DFT results

compound  symmetry  case  theory  remark  energy of formation [eV]
Sr3ZrAl2O9  P-3m1  neutral Al vacancy, 45-atom cell, from the pure elements  TM  doubtful: it includes the strain energy of another functional's geometry  13.6
HfTaB₄  P6/mmm, no. 191  neutral antisite tantalum on the hafnium sublattice, 54 atoms per supercell, pure elements as reference  PBEsol  -  1.2
Au₄In₄Sn₃Sb  P1, no. 1  neutral indium vacancy (next to 4 Au, 3 In and 3 Sn), 36 atoms per supercell, pure elements as reference  PBEsol  -  0.6
AuAg₂  I4/mmm, no. 139  neutral antisite silver on the gold sublattice, Au-rich limit, 27-atom supercell  LDA  doubtful: it includes the strain energy of another functional's geometry  0.1
Ba₂UCu₂S₅  C2/m, no. 12  neutral antisite copper on the sulfur sublattice (site 1 of 3), 30 atoms per supercell, pure elements as reference  SevenNet-0 (machine-learned potential)  -  3.6
ZrSnS₃Se  C2/m, no. 12  neutral zirconium vacancy, 24 atoms per supercell, pure elements as reference  SCAN  doubtful: it includes the strain energy of another functional's geometry  7.7
SnSi₃C₂Ge₂  P3m1, no. 156  neutral tin vacancy (site 2 of 2), 48 atoms per supercell, pure elements as reference  rev-vdW-DF2  doubtful: it includes the strain energy of another functional's geometry  -0.5
In3AlAs2Sb2  P1  neutral Sb vacancy (next to 1 Al and 3 In), 32-atom cell, from the pure elements  r²SCAN  -  2.5
PtZn2Al  P63/mmc  neutral Al-on-Zn antisite, 32-atom cell, from the pure elements  r²SCAN  -  -0.6
Ta7Cr  R-3m  neutral B interstitial, 32-atom cell, Cr-rich  PBEsol  -  -0.5
Sr2Mg2SiGe  P4mm  neutral Sr vacancy (next to 4 Ge, 4 Mg and 1 Si), 24-atom cell, from the pure elements  AM05  doubtful: it includes the strain energy of another functional's geometry  2.5
Cd6ZnSe3Te4  P1  neutral Te interstitial, 28-atom cell, from the pure elements  HSE06  doubtful: it includes the strain energy of another functional's geometry  1.9
SrMgPt₂Si₂  P3̄m1, no. 164  neutral silicon vacancy, 54 atoms per supercell, pure elements as reference  HSE06  doubtful: it includes the strain energy of another functional's geometry  1.3
Ta₂MoN₃  Pmc2₁, no. 26  neutral nitrogen vacancy (next to 2 Mo and 3 Ta), 24 atoms per supercell, pure elements as reference  HSE06  doubtful: it includes the strain energy of another functional's geometry  1.7
Mg5LaAg4  P4/mmm  neutral Ag interstitial, 40-atom cell, from the pure elements  r²SCAN  -  0.7
Y₆Ga₂Al  P6̄2m, no. 189  neutral yttrium vacancy (11-fold site), 27 atoms per supercell, pure elements as reference  r²SCAN  -  1.9
MgZr₆Bi₂  P31m, no. 157  neutral bismuth vacancy, 27 atoms per supercell, pure elements as reference  r2SCAN+SOC  doubtful: it includes the strain energy of another functional's geometry  3.8
GaP  R-3m  neutral H interstitial, 28-atom cell, P-rich  SevenNet-0 (machine-learned potential)  -  0.7
ordered In₀.₂Ga₀.₈N  Cm, no. 8  neutral gallium vacancy (site 3 of 4), 30 atoms per supercell, pure elements as reference  HSE06  doubtful: it includes the strain energy of another functional's geometry  7.7
YNi₄Sb₂  P4₂/mnm, no. 136  neutral antimony vacancy, 28 atoms per supercell, pure elements as reference  r2SCAN+SOC  doubtful: it includes the strain energy of another functional's geometry  2.2
Si₂CGe  Pmc2₁, no. 26  neutral antisite germanium on the silicon sublattice (site 3 of 4), 32 atoms per supercell, pure elements as reference  r2SCAN+SOC  doubtful: it includes the strain energy of another functional's geometry  0.4
ZrNi₄P₂  P4₂/mnm, no. 136  neutral zirconium vacancy, 28 atoms per supercell, pure elements as reference  PET-OMat-S (machine-learned potential)  -  3.6
Zr₆NbC₇  R3̄m, no. 166  neutral zirconium vacancy (site 2 of 3), 42 atoms per supercell, pure elements as reference  r²SCAN  doubtful: the cell's symmetry or starting geometry may have kept it from a lower structure  8.3
Rh₃PtTe₈  C2/m, no. 12  neutral boron interstitial defect, 36 atoms per supercell, pure elements as reference  rev-vdW-DF2  doubtful: it includes the strain energy of another functional's geometry  1.7
Ac₃O₄I  P4/mmm, no. 123  neutral xenon interstitial defect, 32 atoms per supercell, pure elements as reference  r²SCAN  -  4.1
TaCuGaAl  Pmmm, no. 47  neutral antisite copper on the tantalum sublattice, 32 atoms per supercell, pure elements as reference  PBEsol  -  1.2
RuAsO4  I41md  neutral Ru vacancy, 24-atom cell, from the pure elements  r²SCAN  -  3.5
NaMoO₂  P1̄, no. 2  neutral antisite molybdenum on the sodium sublattice (site 2 of 2), 32 atoms per supercell, pure elements as reference  LDA  doubtful: it includes the strain energy of another functional's geometry  6.7
InBi₄Se₇  P3̄m1, no. 164  neutral selenium vacancy (site 3 of 4), 36 atoms per supercell, pure elements as reference  SevenNet-0 (machine-learned potential)  doubtful: it includes the strain energy of another functional's geometry  1.4
Rb₂LiAlH₆  P3̄m1, no. 164  neutral oxygen interstitial defect, 60 atoms per supercell, pure elements as reference  LDA  doubtful: it includes the strain energy of another functional's geometry  -4.2
Ba₂BiNbO₆  R3, no. 146  neutral barium self-interstitial, 30 atoms per supercell, pure elements as reference  PBEsol  -  1.6
Pt2Ni3B2  C2/m  neutral B vacancy, 35-atom cell, from the pure elements  r²SCAN  -  1.2